Hf2YCaN4 (Imma); r2SCAN meta-GGA; optical transmission window width above the lowest-energy plasmon 0.92 eV; bandwidth of hyperbolic dispersion 0.00 eV; CIE 1976 a,b chroma 30; L* 33; a* 1; color coordinate b* -30
Ti7Mg14O12N9 (P-3m1); r2SCAN meta-GGA; optical transmission window width above the lowest-energy plasmon 0.25 eV; bandwidth of hyperbolic dispersion 0.20 eV; CIE 1976 a,b chroma 17; a* -5; color coordinate b* -16; flat-surface solar absorptance 58 %